Calculated properties

With r2SCAN+rVV10, we obtain for a shorted capacitor of wurtzite Al0.67Sc0.33N (0001) between Ni(111) electrodes (8 cation planes thick, ordered alloy with zigzag chains of the rarer cation, fcc Ni strained to fit the film, abrupt single-domain model, planes counted from the interface that the polarization points away from) (remark: not checked against measurements) an out-of-plane polar cation-anion offset in cation plane 1 of 0.50 Å, an out-of-plane polar cation-anion offset in cation plane 2 of 0.50 Å, an out-of-plane polar cation-anion offset in cation plane 3 of 0.50 Å, an out-of-plane polar cation-anion offset in cation plane 4 of 0.51 Å, an out-of-plane polar cation-anion offset in cation plane 5 of 0.51 Å and an out-of-plane polar cation-anion offset in cation plane 6 of 0.51 Å.